Calculated properties

According to one-shot HSE06 on r2SCAN+rVV10 orbitals and geometries, a free-standing (110)-cut membrane of rutile-structured TiO2 (P42/mnm) comprising 6 cationic layers (2 × 1 lateral cell, no adsorbates, 2 N-for-O substitutions and 1 O vacancy per 38 Å² of cell area, dopants in the outermost cation plane) (remark: the same calculation in r2SCAN+rVV10 missed its lab check) has a segregation energy from the film's middle (negative if favorable) of -0.393 eV per N.
At the LDA on r2SCAN+rVV10 geometries level, a Pca2_1 Hf0.5Zr0.5O2 (100) slab in vacuum (6 cation layers) (polar axis c, Hf and Zr in alternate planes, 1×2 cell, bare, doped with 1 N for O and 1 F for O per 51 Å² cell, dopants in the outermost cation layer at the face with the lower vacuum level before doping) (remark: the same calculation in r2SCAN+rVV10 missed its lab check; the doped film is only metastable; the doped film is only metastable with the dopants in the middle) shows a segregation energy from the film's middle (negative if favorable) of -0.874 eV per N.